With r²SCAN+rVV10, we obtain for BiSb<sub>7</sub> [Pm] a DOS at the Fermi level (SOC included) of 0.07 per eV per atom.